Computed values

formula & symmetry & method & formation energy [eV per atom] \\
\hline
Cl2 F4 Pt1 Rb2 & I4/mmm, no. 139 & r²SCAN & -2.06 \\
Ag1 Cl6 Cr1 Cs2 & P-3m1, no. 164 & r2SCAN+U+rVV10 & -1.68 \\